Relaxed structures from a DFT study of the reaction SiH3Cl* → SiH3* + Cl* on Si-terminated TaSi2(10-12) precovered with 7.9 CH3O per nm²

They can include metastable forms and reference structures, such as a clean host or a free molecule. Learned potentials proposed many of the starting structures, and made any amorphous part.

A slab (C12H36O12Si60Ta27), relaxed in rev-vdW-DF2 with the first 45 atoms held:
147
Lattice="14.3049 0 0 -4.6427 10.6756 0 0 0 25" pbc="T T F"
Si 10.787 1.638 6
Si 6.519 2.264 6.038
Si -0.298 5.197 6
Si 9.74 5.822 6.038
Si 2.923 8.755 6
Si -1.344 9.381 6.038
Si 13.721 0.529 6.488
Si 2.636 4.087 6.488
Si 5.857 7.646 6.488
Ta 8.317 0.564 6.88
Si 4.068 1.101 6.86
Ta 11.538 4.123 6.88
Si 7.289 4.66 6.86
Ta 0.454 7.681 6.88
Si 10.509 8.218 6.86
Ta 0.257 3.004 7.31
Ta 3.478 6.563 7.31
Ta 6.698 10.121 7.31
Ta 1.67 0.107 7.74
Ta 4.891 3.665 7.74
Ta 8.112 7.224 7.74
Si 9.069 3.049 7.759
Si -2.015 6.607 7.759
Si 1.205 10.166 7.759
Si 12.182 1.921 8.132
Si 1.098 5.48 8.132
Si 4.319 9.038 8.132
Si 6.761 2.045 8.581
Si 2.493 2.671 8.62
Si 9.981 5.604 8.581
Si 5.714 6.229 8.62
Si -1.103 9.162 8.581
Si 8.935 9.788 8.62
Si 9.695 0.936 9.069
Si -1.389 4.494 9.069
Si 1.831 8.053 9.069
Si 0.042 1.508 9.442
Si 3.263 5.067 9.442
Si 6.483 8.625 9.442
Ta 4.291 0.971 9.461
Ta 7.512 4.53 9.461
Ta 10.733 8.088 9.461
Ta 10.536 3.411 9.891
Ta -0.548 6.97 9.891
Ta 2.672 10.528 9.891
Ta 11.958 0.516 10.315
Si 5.053 3.439 10.307
Ta 0.859 4.058 10.253
Si 8.243 7.027 10.302
Ta 4.091 7.646 10.286
Si -2.806 10.58 10.313
Si 8.177 2.317 10.658
Si 11.414 5.874 10.672
Si 0.305 9.429 10.707
Si 2.697 2.463 11.233
Si 12.787 3.11 11.168
Si 1.673 6.631 11.242
Si 4.909 10.186 11.206
Si 5.906 6.042 11.28
Si 9.139 9.61 11.255
Si 8.872 4.921 11.738
Si -2.128 8.471 11.717
Si 5.634 1.354 11.777
Ta 0.313 1.437 11.976
Ta 6.728 8.551 11.991
Si 10.337 1.904 12.113
Ta 3.471 4.992 12.078
Si 2.481 8.997 12.109
Si -0.689 5.474 12.166
Ta 9.782 7.359 12.293
Ta 3.331 0.232 12.376
Ta 6.523 3.785 12.351
Ta 7.926 0.868 12.745
Si 1.057 3.895 12.845
Ta 11.149 4.407 12.803
Si 12.323 0.779 12.943
Si 4.339 7.46 12.888
Ta 0.11 7.964 12.898
Si 4.191 2.819 13.15
Si 7.459 6.365 13.204
Si -3.641 9.884 13.274
Si 8.767 3.14 13.51
Si -2.335 6.737 13.474
O 7.143 9.953 13.714
Si 1.005 10.347 13.681
Si -1.134 3.05 13.822
Si 4.333 9.562 13.945
O 3.542 1.615 14.197
Si 2.574 5.686 14.472
O 9.852 3.935 14.627
O 1.461 7.056 14.566
O -1.402 7.516 14.717
O 7.174 5.841 14.781
H 8.519 8.879 14.83
C 7.59 9.439 14.987
O -3.676 10.041 14.961
O 5.529 0.074 15.326
H 1.864 1.884 15.381
O 1.748 4.479 15.352
H 6.808 8.771 15.364
C 2.934 1.67 15.493
O -0.931 2.962 15.494
H 5.189 4.742 15.556
O 3.678 6.185 15.639
H 9.028 6.302 15.644
O 4.673 9.203 15.555
H 7.233 1.234 15.691
H 10.68 2.342 15.7
H -0.567 5.892 15.743
H 10.468 8.083 15.682
H 7.753 10.274 15.682
C 1.548 7.852 15.784
H 2.49 8.412 15.793
H 0.705 8.547 15.801
H -0.185 1.038 15.854
H 5.685 2.09 15.856
C 10.243 3.338 15.873
C 7.98 6.097 15.923
C -1.259 6.726 15.918
H 3.089 0.695 15.972
C 6.185 1.119 16.022
C -3.626 9.113 16.023
H 3.417 2.463 16.08
H 9.279 0.518 16.212
H -2.244 6.319 16.202
H 11.001 3.984 16.336
C 4.587 5.314 16.284
C -0.722 1.858 16.355
H 9.358 3.247 16.524
H 7.577 6.954 16.492
H -2.626 9.129 16.486
H 7.958 5.208 16.573
C 4.699 10.162 16.602
H 12.611 1.482 16.732
C 1.471 4.478 16.746
H 1.515 7.2 16.666
H -0.889 7.373 16.723
H 9.931 9.395 16.786
H 0.385 4.544 16.914
H 5.272 5.928 16.887
H 4.069 4.605 16.956
H 6.162 0.884 17.099
H -0.135 2.189 17.227
H 1.822 3.529 17.185
H 5.637 10.048 17.171
H 1.975 5.305 17.269
H 3.85 9.989 17.284
